Q: What does r2SCAN give for Al₅Fe₆Ga [Cmmm, No. 65]?
A: The shear modulus is 81.1 GPa, the Young's modulus is 204 GPa, the Poisson ratio is 0.26, the density is 5.84 g/cm³, the hydrostatic bulk modulus is 140 GPa and the universal anisotropy index is 2.1.

Q: What does r2SCAN give for PdSbSn [P2₁/c, No. 14]?
A: The shear modulus is 38.7 GPa, the Young's modulus is 101 GPa, the Poisson ratio is 0.31, the density is 8.36 g/cm³, the hydrostatic bulk modulus is 85.3 GPa and the universal anisotropy index is 1.9.

Q: What does r2SCAN give for CaF₆MgSn [P312, No. 149]?
A: The shear modulus is 19.7 GPa, the Young's modulus is 53.7 GPa, the Poisson ratio is 0.36, the density is 3.65 g/cm³, the hydrostatic bulk modulus is 59.5 GPa and the universal anisotropy index is 1.4.

Task: estimate the r2SCAN result for BaCu2(PO4)2 [P-1].
Answer: shear modulus 38.3 GPa, Young's modulus 96.3 GPa, Poisson ratio 0.26, density 4.68 g/cm³, hydrostatic bulk modulus 55.2 GPa and universal anisotropy index 1.5

Task: estimate the r2SCAN result for Sc4SbS2 [Cmcm].
Answer: shear modulus 47.6 GPa, Young's modulus 122 GPa, Poisson ratio 0.28, density 4.25 g/cm³, hydrostatic bulk modulus 91.3 GPa and universal anisotropy index 0.53

Task: estimate the r2SCAN result for Mg₄Ni₃Pd [R-3m, No. 166].
Answer: shear modulus 47.8 GPa, Young's modulus 123 GPa, Poisson ratio 0.29, density 5.53 g/cm³, hydrostatic bulk modulus 97.9 GPa and universal anisotropy index 1.7

Q: What does r²SCAN+U give for Ca2BiCrO6 [Cmc21]?
A: The shear modulus is 33.1 GPa, the Young's modulus is 86.3 GPa, the Poisson ratio is 0.30, the density is 5.00 g/cm³, the hydrostatic bulk modulus is 68.5 GPa and the universal anisotropy index is 1.1.

Q: What does r2SCAN give for C₄FeTb₂ [Ibam, No. 72]?
A: The shear modulus is 68.8 GPa, the Young's modulus is 179 GPa, the Poisson ratio is 0.30, the density is 7.70 g/cm³, the hydrostatic bulk modulus is 150 GPa and the universal anisotropy index is 1.1.